DFT results

- WRu4 in I4/m, keeping the WAl4 lattice: MACE-MPA-0 (machine-learned potential) C44 177.3 GPa, Poisson's ratio from the Hill-averaged bulk and shear moduli 0.319, vL (polycrystal) 5.778 km s⁻¹, transverse sound velocity vt of the polycrystalline aggregate 2.977 km s⁻¹, Debye temperature from elastic constants 406.1 K
- Al4CN2O in I-42m: SevenNet-l3i5 (machine-learned potential) C44 120.1 GPa, Poisson's ratio from the Hill-averaged bulk and shear moduli 0.283, vL (polycrystal) 9.670 km s⁻¹, transverse sound velocity vt of the polycrystalline aggregate 5.323 km s⁻¹, Debye temperature from elastic constants 792.6 K
- ZrTiSi2Se2 in P4mm: PET-MAD-S 1.6 (machine-learned potential) C44 84.07 GPa, Poisson's ratio from the Hill-averaged bulk and shear moduli 0.199, vL (polycrystal) 5.517 km s⁻¹, transverse sound velocity vt of the polycrystalline aggregate 3.383 km s⁻¹, Debye temperature from elastic constants 427.0 K
- BeHg6Te7 in R3: DFT-PBEsol C44 13.63 GPa, Poisson's ratio from the Hill-averaged bulk and shear moduli 0.340, vL (polycrystal) 2.894 km s⁻¹, transverse sound velocity vt of the polycrystalline aggregate 1.425 km s⁻¹, Debye temperature from elastic constants 149.5 K
- BeHg3S2Se2 in R3m: DFT-PBEsol C44 16.35 GPa, Poisson's ratio from the Hill-averaged bulk and shear moduli 0.367, vL (polycrystal) 3.373 km s⁻¹, transverse sound velocity vt of the polycrystalline aggregate 1.548 km s⁻¹, Debye temperature from elastic constants 179.8 K
- In5GaN5As in P3m1: PET-OMAD-S (machine-learned potential) C44 21.08 GPa, Poisson's ratio from the Hill-averaged bulk and shear moduli 0.377, empirical-model Hv 4.469 GPa, vL (polycrystal) 4.745 km s⁻¹, transverse sound velocity vt of the polycrystalline aggregate 2.112 km s⁻¹, Debye temperature from elastic constants 279.0 K
- YFeB in P4/nmm: PET-OMat-S (machine-learned potential) C44 68.84 GPa, Poisson's ratio from the Hill-averaged bulk and shear moduli 0.219, vL (polycrystal) 4.950 km s⁻¹, transverse sound velocity vt of the polycrystalline aggregate 2.969 km s⁻¹, Debye temperature from elastic constants 388.0 K
- FePt9Cu2 in P4/mmm: EAM (force field) C44 99.38 GPa, Poisson's ratio from the Hill-averaged bulk and shear moduli 0.369, vL (polycrystal) 4.371 km s⁻¹, transverse sound velocity vt of the polycrystalline aggregate 1.989 km s⁻¹, Debye temperature from elastic constants 277.5 K
- Nb2RuMo in P4/mmm: DFT-PBEsol (remark: doubtful: differences from other cells or methods may come from unequal k-meshes, smearings or other settings) C44 81.09 GPa
- GaBN2 in R3m: PET-OMAD-S (machine-learned potential) C44 137.3 GPa, Poisson's ratio from the Hill-averaged bulk and shear moduli 0.264, empirical-model Hv 20.50 GPa, vL (polycrystal) 8.973 km s⁻¹, transverse sound velocity vt of the polycrystalline aggregate 5.081 km s⁻¹, Debye temperature from elastic constants 822.0 K
- As2SSe2 in R-3m: PET-OMat-S+D3(BJ) (machine-learned potential) C44 14.72 GPa, Poisson's ratio from the Hill-averaged bulk and shear moduli 0.238
- VTa8 in I4/mmm, keeping the VMo8 lattice: PET-OMAD-S (machine-learned potential) C44 51.77 GPa, Poisson's ratio from the Hill-averaged bulk and shear moduli 0.420, vL (polycrystal) 4.423 km s⁻¹, transverse sound velocity vt of the polycrystalline aggregate 1.640 km s⁻¹, Debye temperature from elastic constants 224.4 K
- Lu3RuGa2Zn3 in P-62m: DFT-PBEsol C44 61.27 GPa, vL (polycrystal) 3.823 km s⁻¹
- WPt4Ag3 in I4/mmm: EAM (force field) C44 57.12 GPa, Poisson's ratio from the Hill-averaged bulk and shear moduli 0.385, vL (polycrystal) 3.645 km s⁻¹, transverse sound velocity vt of the polycrystalline aggregate 1.577 km s⁻¹, Debye temperature from elastic constants 211.6 K
- zircon-type ZrSiO4: SevenNet-0 (machine-learned potential) C44 86.17 GPa, Poisson's ratio from the Hill-averaged bulk and shear moduli 0.305, vL (polycrystal) 8.493 km s⁻¹, transverse sound velocity vt of the polycrystalline aggregate 4.495 km s⁻¹, Debye temperature from elastic constants 666.1 K [experiment: C44 = 113.3 GPa (zircon), Poisson's ratio = 0.25 (zircon, 298 K), longitudinal speed of sound = 8.935 km/s (zircon, single crystal, 298 K, Hill average from single-crystal elastic constants, ultrasonic pulse), transverse speed of sound = 4.828 km/s (zircon, single crystal, 298 K, Hill average from single-crystal elastic constants, ultrasonic pulse), Debye temperature = 725 K (zircon, from elastic constants)]
- MgLa2SiS6 in R-3: SevenNet-0 (machine-learned potential) C44 7.90 GPa, Poisson's ratio from the Hill-averaged bulk and shear moduli 0.406, vL (polycrystal) 4.346 km s⁻¹, transverse sound velocity vt of the polycrystalline aggregate 1.727 km s⁻¹, Debye temperature from elastic constants 210.3 K
- TaCo2Al5 in I4/mmm: PET-OMat-S (machine-learned potential) C44 101.7 GPa, Poisson's ratio from the Hill-averaged bulk and shear moduli 0.228, vL (polycrystal) 6.392 km s⁻¹, transverse sound velocity vt of the polycrystalline aggregate 3.793 km s⁻¹, Debye temperature from elastic constants 520.4 K
- ScSb2O4Cl in P4/mmm: SevenNet-l3i5 (machine-learned potential) C44 18.68 GPa, Poisson's ratio from the Hill-averaged bulk and shear moduli 0.310, vL (polycrystal) 5.177 km s⁻¹, transverse sound velocity vt of the polycrystalline aggregate 2.719 km s⁻¹, Debye temperature from elastic constants 365.5 K
- NiAgPt5 in R3m: EAM (force field) C44 51.58 GPa, Poisson's ratio from the Hill-averaged bulk and shear moduli 0.374, vL (polycrystal) 4.009 km s⁻¹, transverse sound velocity vt of the polycrystalline aggregate 1.796 km s⁻¹, Debye temperature from elastic constants 246.0 K
- CaLaAuGa in F-43m: DFT-PBEsol C44 33.05 GPa, Poisson's ratio from the Hill-averaged bulk and shear moduli 0.323, vL (polycrystal) 3.522 km s⁻¹, transverse sound velocity vt of the polycrystalline aggregate 1.803 km s⁻¹, Debye temperature from elastic constants 206.5 K
- HfTaGe in I4/mmm: MACE-MPA-0 (machine-learned potential) C44 82.67 GPa, Poisson's ratio from the Hill-averaged bulk and shear moduli 0.335
- palladium monoselenide (PdSe) in P63/mmc: MACE-MPA-0 (machine-learned potential) C44 5.94 GPa, Poisson's ratio from the Hill-averaged bulk and shear moduli 0.468, vL (polycrystal) 3.903 km s⁻¹, transverse sound velocity vt of the polycrystalline aggregate 0.958 km s⁻¹, Debye temperature from elastic constants 121.7 K
- Mn2IrRu2PtAl2 in P-4m2: SevenNet-0 (machine-learned potential) C44 57.03 GPa, Poisson's ratio from the Hill-averaged bulk and shear moduli 0.413, vL (polycrystal) 4.996 km s⁻¹, transverse sound velocity vt of the polycrystalline aggregate 1.923 km s⁻¹, Debye temperature from elastic constants 270.1 K
- La6FeCoSn2 in I4mm: SevenNet-l3i5 (machine-learned potential) (remark: doubtful) C44 10.95 GPa, Poisson's ratio from the Hill-averaged bulk and shear moduli 0.398, vL (polycrystal) 3.353 km s⁻¹, transverse sound velocity vt of the polycrystalline aggregate 1.378 km s⁻¹, Debye temperature from elastic constants 147.6 K